DFT results

formula & case & method & remark & isotropic part of the ¹⁷O hyperfine tensor [MHz] & anisotropic part b of the ¹⁷O hyperfine interaction (A∥ = a_iso + 2b) [MHz] & C_Q(¹⁷O) [MHz] & electric field gradient asymmetry parameter & net spin within the atom's Voronoi cell [electrons] & atomic s spin population ρ_s (PAW sphere) [electrons] \\
\hline
corundum (aluminum(III) oxide) & scandium replacing aluminum (ScAl), charge +1, spin 1/2, about C1 symmetry, nucleus: O with 3 Al at 1.85 to 1.95 Å and 1 Sc at 2.04 Å, 2.49 Å from the atom with the most spin & HSE06 & - & -7.48 & -9.26 & 1.91 & 0.81 & 0.051 & 0.001 \\
m-hafnium(IV) oxide & calcium–titanium complex (CaHf–TiHf), charge -1, spin 1/2, about C1 symmetry, nucleus: O with 3 Hf at 2.15 to 2.18 Å and 1 O at 2.16 Å, with the most spin & HSE06 & this charge is never the stable one & -70.8 & -92.2 & -8.77 & 0.14 & 0.569 & 0.013 \\